DFT results

formula; space group; system; method; remark; log10 of the defect's own diffusion coefficient in cm²/s at 300 °C (along c)
HfSi; Pnma; interstitial Si; r2SCAN + transition-state theory with r2SCAN vibrations; this method missed its lab check on diffusion in compounds; -16.0